β-Li3TaO4, self-trapped hole polaron | r2SCAN | self-trapping energy 0.82 eV | trap level above the valence band edge 2.38 eV | distortion energy E_dist 1.56 eV
Au3 Bi4 La3 (110) in I-43d, LaAu-terminated, with Bi beneath | r2SCAN+rVV10 | work function Φ 3.81 eV